NiCo₅B₂ (C2) was studied in DFT (PBEsol) (remark: doubtful: the cell's symmetry or starting geometry may have kept it from a lower structure), where its mixing energy relative to Ni₃B and Co₃B in the I4̄2m structure equals 11.89 meV/atom.